DFT results

With RPBE + transition-state theory with r²SCAN vibrations, we obtain for titanium disilicide (Cmcm) (Ti excess of 0.2 at.%) (remark: the same calculation in r2SCAN missed its lab check on diffusion in compounds; leaves out a mechanism that could be faster; a lower path may exist) a Arrhenius activation energy at 300 °C of the net-transport (not tracer) diffusivity of Ti (along b) of 5.38 eV, a log10 of the net-transport (not tracer) diffusivity of Ti in cm²/s at 100 °C (along b) of -68.3, a log10 of the net-transport (not tracer) diffusivity of Ti in cm²/s at 300 °C (along b) of -43.1 and a log10 of the net-transport (not tracer) diffusivity of Ti in cm²/s at 400 °C (along b) of -36.1.
Calculations on Al<sub>2</sub>Ti intermetallic (Cmmm) (stoichiometric, a < b) with r²SCAN + transition-state theory with r²SCAN vibrations (remark: this method missed its lab check on diffusion in compounds; uses lower magnetic states in which it wasn't relaxed; a lower path may exist) yield a Arrhenius activation energy at 300 °C of the net-transport (not tracer) diffusivity of Ti (along c) of 4.21 eV, a log10 of the net-transport (not tracer) diffusivity of Ti in cm²/s at 100 °C (along c) of -57.0, a log10 of the net-transport (not tracer) diffusivity of Ti in cm²/s at 300 °C (along c) of -37.2, a log10 of the net-transport (not tracer) diffusivity of Ti in cm²/s at 400 °C (along c) of -31.7, a prefactor of the net-transport (not tracer) diffusivity of Ti (along c) of 0.6 cm²/s and an activation volume of the net-transport (not tracer) diffusivity of Ti (along c) of 1.06 atomic volumes.
With r²SCAN + transition-state theory with r²SCAN vibrations, we obtain for titanium trialuminide (I4/mmm) (D0_22 phase at stoichiometry) (remark: this method missed its lab check on diffusion in compounds; uses lower magnetic states in which it wasn't relaxed; a lower path may exist) a Arrhenius activation energy at 300 °C of the net-transport (not tracer) diffusivity of Ti (along c) of 5.36 eV, a log10 of the net-transport (not tracer) diffusivity of Ti in cm²/s at 100 °C (along c) of -70.8, a log10 of the net-transport (not tracer) diffusivity of Ti in cm²/s at 300 °C (along c) of -45.6, a log10 of the net-transport (not tracer) diffusivity of Ti in cm²/s at 400 °C (along c) of -38.6, a prefactor of the net-transport (not tracer) diffusivity of Ti (along c) of 30 cm²/s and an activation volume of the net-transport (not tracer) diffusivity of Ti (along c) of 1.25 atomic volumes.
Calculations on titanium monosilicide (Pnma) (Ti excess of 0.2 at.%) with RPBE + transition-state theory with r²SCAN vibrations (remark: the same calculation in r2SCAN missed its lab check on diffusion in compounds; leaves out a mechanism that could be faster; a lower path may exist) yield a Arrhenius activation energy at 300 °C of the net-transport (not tracer) diffusivity of Ti (along c) of 2.73 eV, a log10 of the net-transport (not tracer) diffusivity of Ti in cm²/s at 100 °C (along c) of -40.9, a log10 of the net-transport (not tracer) diffusivity of Ti in cm²/s at 300 °C (along c) of -27.9 and a log10 of the net-transport (not tracer) diffusivity of Ti in cm²/s at 400 °C (along c) of -24.3.